compound, space group, system, theory, work function [eV]
MnCo4Ga5, "P4/mmm, #123", "(110) surface plane, 4.0 Å thick", PBEsol, 4.7
LuSn2, -, "(001) film, ~8 Å thick, outermost Lu replaced by Y", r2SCAN, 3.8
HfPd5In4, P4/mmm, "(101) surface, 9.7 Å film", r²SCAN+D3(BJ)-ATM+SOC, 4.5
SrPt2GaAl, "I-4m2, #119", "(100) surface plane, 4.2 Å thick", PBEsol, 3.5